Simulation summary

monoclinic Hf2In (#11) by DFT-PBEsol (remark: doubtful: it relaxed to a cell whose proportions differ from the given one's by over 8%) => density of states within about 0.4 eV of the Fermi level 0.778 states/eV per atom, shear modulus (Hill average) 50.28 GPa, Young's modulus (Hill average) 131.3 GPa, Poisson's ratio (Hill average) 0.305, longitudinal speed of sound in a polycrystal 3.812 km/s, transverse speed of sound in a polycrystal 2.018 km/s
orthorhombic Gd3AlO6 (#36), neutral copper interstitial, calculated in a cell of 40 atoms by hybrid DFT (HSE06) => theoretical widest gap near the Fermi level 3.035 eV, theoretical gap between filled and empty levels 0.993 eV, largest spin moment on one atom 6.924 μB
tetragonal Cd2Zn2SeTe3 (#115), antimony substituting for tellurium (next to 2 Cd and 2 Zn), substituted fraction x = 1/12 by SevenNet-l3i5+D3(BJ) (machine-learned potential) => substitution energy 1.1 eV
Ga2SnBi2 (I4/mmm) by MACE-MPA-0 (machine-learned potential) => lowest optical phonon at the zone centre (negative if imaginary) 28.83 cm⁻¹